Calculated properties

At the r²SCAN level, interstitial Cu at the threading mixed (a+c) dislocation in gallium nitride in P6$_3$mc (1/3⟨11-23⟩ dislocation on (1$\bar{1}$00), line parallel to [0001], energetically preferred core among those found, defect–defect distance along the line 10.4 Å) (remark: not checked against measurements) shows a (+1/0) transition level above the bulk valence band maximum for the defect at the dislocation core of 1.43 eV and a (0/-1) transition level above the bulk valence band maximum for the defect at the dislocation core of 1.44 eV. At the LDA level, rutile TiO$_2$ with 1 Ti replaced by Hf in a supercell of 8 formula units ((110) film coherently strained to SnO$_2$, space group Cm, ideal rutile axes with a ≤ b, single domain, constant strain, T = 0 K) (remark: the same calculation in r2SCAN+rVV10 missed its lab check; functionals give different space groups; for one orientation of the dopants; the cell is polar, so this may be a frozen ferroelectric's response; undoped rutile TiO2 comes out much too soft) shows a smallest principal value of the zero-frequency dielectric tensor of 65.6, an intermediate principal static relative permittivity of 90.1 and a static dielectric constant κ along the highest-permittivity principal axis of 215. According to rev-vdW-DF2, the splitting of SiICH$_3$* into CH$_3$* and SiI* on the C54-TiSi$_2$(111) surface with silicon as the outermost layer has a r(C···Si) of the scissile bond in the transition structure of 2.40 Å, an absolute value of the transition-state imaginary frequency, frozen slab of 251 1/cm, a Bader charge on the adsorbate in the transition state (net) of -0.56 e and a ZPE difference between transition state and initial state of -0.05 eV. According to DD-PBE0 on HSE06 geometries, $\mathrm{B_{C}}$ in zinc-blende silicon carbide (3C polytype, charge 0, spin 1/2, about C1 symmetry, nucleus: Si with 3 C at 1.89 to 1.90 Å and 1 B at 1.92 Å, 1.92 Å from the atom with the most spin) (remark: the isotropic part lacks core polarization) has an isotropic part of the ²⁹Si hyperfine tensor of 18.8 MHz and a ²⁹Si dipolar hyperfine coupling T (A∥ = a$_{iso}$ + 2T) of -0.12 MHz. According to r²SCAN, an In atom (bonded to 6 O; 3.15 Å from the defect) at interstitial H (charge -1; as H on metal; nearest metals Zn at 1.7 Å, In at 2.0 Å, Ga at 2.7 Å, In at 3.2 Å and In at 3.3 Å) in amorphous In-Ga-Zn-O (In:Ga:Zn = 2:1:1) (remark: such values missed their lab check, which had only other elements; a learned potential made the glass; usually not the lowest form at this charge) has a C_Q (e²qQ/h) of ¹¹⁵In of 207 MHz and an EFG asymmetry parameter η of 0.85. According to r²SCAN, an O atom (bonded to 1 In and 2 Ga; to 1 In and 3 Ga without the defect; 2.02 Å from the defect) at an O vacancy (charge 0; the missing O was bonded to 2 Ga and 1 Zn; nearest metals Ga at 1.3 Å, Zn at 1.9 Å, Ga at 2.5 Å, Ga at 3.1 Å and Zn at 3.4 Å) in amorphous InGaZnO4 (remark: such values missed their lab check; a learned potential made the glass) has a ¹⁷O NMR quadrupolar coupling parameter C_Q of 3.09 MHz and an EFG asymmetry parameter η of 0.64. At the DD-RSH-CAM level, $\mathrm{Mn_{Ga}}$ in corundum-type gallium oxide (remark: this method missed its lab check) shows a lower end of the stable charge-state range of -1 e. At the RPBE//rev-vdW-DF2 level, the reaction 1/2 [CoCl2]2(g) + 6 SiH2I2(g) → CoSi2(s) + 3 SiI4(g) + SiCl2(g) + 6 H2(g) (remark: this method missed its lab check, putting depositions too far uphill) shows a ΔE$_{el}$ for the reaction of -1.35 eV, a ΔG$_{rxn}$ (200 °C, each gas at 1 bar) of -2.73 eV, a ΔG$_{rxn}$ (300 °C, each gas at 1 bar) of -2.98 eV and a ΔG$_{rxn}$ (400 °C, each gas at 1 bar) of -3.23 eV. According to DD-PBE0 on HSE06 geometries, the ($\mathrm{H_{i}}$ + $\mathrm{H_{i}}$) complex in h-boron nitride in P6$_3$/mmc (at the measured lattice, charge -1, spin 1/2, about C2h symmetry, nucleus: N with 3 B at 1.44 to 1.46 Å, 3.15 Å from the atom with the most spin, mean of 4 alike) (remark: this charge is never the stable one) has a ¹⁴N Fermi contact hyperfine constant of 0.09 MHz, a ¹⁴N dipolar HFCC A$_{dip}$ (A∥ = A$_{iso}$ + 2A_dip) of 0.27 MHz, a C$_Q$(¹⁴N) of -0.19 MHz and a ∫(ρ↑ − ρ↓) dV over the atom's Voronoi cell of 0.004 electrons. At the LDA level, wurtzite AlN with C and O substituting for 4.17% and 4.17% of the anions, respectively (Al$_{48}$C$_2$N$_{44}$O$_2$ periodic cell, no epitaxial constraint, relaxed lattice, free of domain walls) (remark: not checked against measurements) shows a second-order elastic constant C11 of 386 GPa, a second-order elastic constant C12 of 142 GPa, a second-order elastic constant C13 of 113 GPa, a second-order elastic constant C33 of 351 GPa and a second-order elastic constant C44 of 113 GPa. According to r²SCAN+rVV10, hydroxylated α-Al2O3(0001), with 15.3 bridging OH per nm², after adsorbing 1.5 HF per nm² (1.37 nm² cell) (remark: a rebuilt layer, which a real surface needn't reach) has a mean Bader charge before the modification, lifted surface O bonded to 1 H of the added atoms of -1.44 e and a mean Bader charge of lifted surface O bonded to 1 H from the added atoms, after modification of -1.23 e. At the r²SCAN+rVV10 level, the reaction EtSH → SEt* + H* (by S-H scission; EtSH = ethanethiol) on bare Ru(0001) (1.01 nm² cell) (remark: not checked against measurements) shows a reaction energy with the products still adsorbed, referenced to the separated reactants of -3.37 eV. At the ωB97X-D3(BJ) level, gaseous MoCl3(PMe3)2 (name: trichlorobis(trimethylphosphine)molybdenum) shows a minimum Mo–Cl distance between central atom and ligand of 2.359 Å, a max. central atom-ligand distance d(Mo-Cl) of 2.374 Å, a minimum Mo–P distance between central atom and ligand of 2.391 Å, a max. central atom-ligand distance d(Mo-P) of 2.511 Å, a minimum bond angle θ(Cl–Mo–Cl) of 94 ° and a max. bond angle Cl-Mo-Cl of 163 °. At the r²SCAN ΔSCF on r²SCAN+rVV10 geometries level, an O atom (bonded to Mo) of intact adsorbed MoOCl4 on silanol-terminated SiO$_2$ (α-cristobalite, (101) face) with 4.9 single ≡Si–OH sites per nm² (adsorption density 0.61 nm⁻²) (remark: its lab check passed, but had no case like this) shows an O 1s BE (vs. E$_{vac}$ of the adsorbate-free surface, one-point calibration to experiment) of 537.98 eV, an O 1s relative binding energy (substrate line set to zero) of 0.01 eV, a ΔBE_initial(O 1s) vs. substrate peak of 1.84 eV and a final-state contribution to the O 1s core-level shift relative to the substrate peak of -1.83 eV. At the RPBE//rev-vdW-DF2 level, the reaction Ta((CH3)3CN)N* → Ta((CH3)3CN)* + N* on N-terminated ε-TaN(10-11) (remark: this method puts whole depositions too far uphill) shows a ΔE$_{rxn}$ (species adsorbed separately) of 0.95 eV. At the r²SCAN ΔSCF on HSE06 geometries level, a Zr atom (bonded to 1 H at 1.89 Å and 6 O at 2.08 to 2.33 Å; bonded to the added H; 1.6 Å into the amorphous ZrO2 from the interface) at interstitial H (charge -1; 0.3 Å into the amorphous ZrO2 from the interface) in a stack of amorphous ZrO2 on amorphous Al2O3 (remark: atoms' shifts narrowly missed their lab check; one small model of the interface) shows a XPS binding-energy shift of Zr 3d from the same atom's defect-free value of -0.62 eV.